DFT results

When the Li-Li pair (LiZn–LiZn) in InGaZnO4 in P2/m (cation-ordered structure, total magnetic moment 1 μB for q = +1 and 0 μB for q = 0) is calculated with HISS (remark: from an extrapolated curve; such values missed their lab check), the reorganisation energy λ for q = +1, starting at the q = 0 equilibrium geometry is 1.50 eV and the HR factor, q = +1, starting at the q = 0 geometry is 54.
We ran HSE06 hybrid DFT on Ta at the Al position (TaAl) in w-AlN (spin state with total moment 2 μB for defect charge 0 and 3 μB for defect charge -1) (remark: such values missed their lab check) and found that its reorganisation energy λ for q = 0, starting at the q = -1 equilibrium geometry is 1.12 eV, its HR factor, q = 0, starting at the q = -1 geometry is 31, its 1D effective phonon energy ħΩ, charge 0, 0/-1 CCD is 31 meV, its reorganisation energy λ for q = -1, starting at the q = 0 equilibrium geometry is 0.78 eV, its HR factor, q = -1, starting at the q = 0 geometry is 23 and its 1D effective phonon energy ħΩ, charge -1, 0/-1 CCD is 27 meV.
We ran HSE06 hybrid DFT on the C-Sb pair (CSi–SbSi) in Si-I (spin state with total moment 0 μB for defect charge +1 and 1 μB for defect charge 0) (remark: the pair isn't bound at some charges; such values missed their lab check) and found that its reorganisation energy λ for q = +1, starting at the q = 0 equilibrium geometry is 0.48 eV, its HR factor, q = +1, starting at the q = 0 geometry is 13, its 1D effective phonon energy ħΩ, charge +1, +1/0 CCD is 38 meV, its 1D effective phonon energy ħΩ, charge 0, +1/0 CCD is 20 meV and its photoluminescence linewidth at 0 K for recombination of a valence-band hole with the defect in charge state 0 is 0.29 eV.
When F at the C position (FC) in 3C-SiC in F-43m (spin state with total moment 0 μB for defect charge +3 and 1 μB for defect charge +2) is calculated with r2SCAN meta-GGA (remark: such values missed their lab check), the reorganisation energy λ for q = +3, starting at the q = +2 equilibrium geometry is 0.18 eV, the HR factor, q = +3, starting at the q = +2 geometry is 2.5, the 1D effective phonon energy ħΩ, charge +3, +3/+2 CCD is 54 meV, the reorganisation energy λ for q = +2, starting at the q = +3 equilibrium geometry is 0.16 eV, the HR factor, q = +2, starting at the q = +3 geometry is 2.2 and the 1D effective phonon energy ħΩ, charge +2, +3/+2 CCD is 52 meV.
When Cu at the Zr position (CuZr) in monoclinic ZrO2 (spin state with total moment 1 μB for defect charge 0 and 0 μB for defect charge -1) is calculated with DD-r2SCAN (remark: the spin is unsure; a lower electronic state was found; such values missed their lab check), the reorganisation energy λ for q = 0, starting at the q = -1 equilibrium geometry is 1.30 eV, the HR factor, q = 0, starting at the q = -1 geometry is 33, the 1D effective phonon energy ħΩ, charge 0, 0/-1 CCD is 35 meV, the reorganisation energy λ for q = -1, starting at the q = 0 equilibrium geometry is 1.52 eV, the HR factor, q = -1, starting at the q = 0 geometry is 36 and the 1D effective phonon energy ħΩ, charge -1, 0/-1 CCD is 38 meV.
When N at the O position (NO) in alpha-Al2O3 (spin state with total moment 0 μB for defect charge +3 and 1 μB for defect charge +2) is calculated with HSE06 hybrid DFT (remark: it has rearranged away from the named sites; a lower electronic state was found; such values missed their lab check), the reorganisation energy λ for q = +3, starting at the q = +2 equilibrium geometry is 2.43 eV, the HR factor, q = +3, starting at the q = +2 geometry is 28, the 1D effective phonon energy ħΩ, charge +3, +3/+2 CCD is 85 meV, the reorganisation energy λ for q = +2, starting at the q = +3 equilibrium geometry is 5.20 eV, the HR factor, q = +2, starting at the q = +3 geometry is 100 and the 1D effective phonon energy ħΩ, charge +2, +3/+2 CCD is 50 meV.
We ran r2SCAN meta-GGA on the H-O pair (H(i)–O(i)) in monoclinic HfO2 (spin state with total moment 0 μB for defect charge +1 and 1 μB for defect charge 0, metastable form of the defect at charge 0) (remark: one charge is never the lowest (negative U); from an extrapolated curve; such values missed their lab check) and found that its reorganisation energy λ for q = +1, starting at the q = 0 equilibrium geometry is 2.35 eV, its HR factor, q = +1, starting at the q = 0 geometry is 52, its reorganisation energy λ for q = 0, starting at the q = +1 equilibrium geometry is 3.50 eV and its HR factor, q = 0, starting at the q = +1 geometry is 110.
When the S-Zr pair (SO–ZrSi) in α-quartz SiO2 (spin state with total moment 1 μB for defect charge +3 and 0 μB for defect charge +2, metastable form of the defect at charge +3) is calculated with HSE06 hybrid DFT (remark: it has rearranged away from the named sites; an unsure charge correction; such values missed their lab check), the reorganisation energy λ for q = +3, starting at the q = +2 equilibrium geometry is 1.15 eV, the HR factor, q = +3, starting at the q = +2 geometry is 32, the 1D effective phonon energy ħΩ, charge +3, +3/+2 CCD is 28 meV, the reorganisation energy λ for q = +2, starting at the q = +3 equilibrium geometry is 1.46 eV, the HR factor, q = +2, starting at the q = +3 geometry is 41 and the 1D effective phonon energy ħΩ, charge +2, +3/+2 CCD is 30 meV.